Calculations on interstitial W (Wᵢ) in cubic ordered In₀.₂₅Al₀.₇₅P (No. 215) (alloy with an ordered atomic arrangement) with r²SCAN yield a Bader charge of the W atom in charge state +3 of 0.74 e, a Bader charge of the W atom in charge state +2 of 0.44 e, a Bader charge of the W atom in charge state +1 of 0.11 e and a Bader charge of the W atom in charge state 0 of -0.16 e.